Computed values

According to rev-vdW-DF2, the reaction ZnCl* + H* → Zn* + HCl* on Ru(0001) (remark: this method puts whole depositions too far uphill) has a reaction energy (each species adsorbed separately) of 1.37 eV. At the optB88-vdW//r2SCAN+rVV10 level, the reaction Ru(tmm)(CO)3 → C7H5O3Ru* + H* (by C-H scission; Ru(tmm)(CO)3 = tricarbonyl(trimethylenemethane)ruthenium) at a full inhibitor layer of ethanol (bound by EtOH → C2H5O* + ½ H2; 5.9 per nm²) on bare Mo(110) surface (surface cell area 1.54 nm²) (remark: not checked against measurements; the inhibitors move aside, over an unknown barrier) shows a reaction energy (from the separated reactants to the adsorbed products) of -0.25 eV.